Computed values

Task: estimate the SOGGA result for substitutional Ge on the Nb site in NbTlOF4 in C2 (substitution level 1/4) (remark: doubtful: it includes the strain energy of another functional's geometry).
Answer: ΔE_sub 6.16 eV

Q: What does DFT-PBEsol give for Bi substituting for Ti (site 2 of 3) in Ti10Ga6N in P-31m (1 in 20)?
A: The ΔE_sub is 1.91 eV.

Q: What does DFT-HSE06 give for substitutional Si on the C site in Hf2MgC in R-3m (substitution level 1/13)?
A: The ΔE_sub is 2.70 eV.

Task: estimate the AM05 result for substitutional Sb on the P site (site 3 of 4) in AlB3P4 in R3m (substitution level 1/16) (remark: doubtful: it includes the strain energy of another functional's geometry).
Answer: ΔE_sub 1.69 eV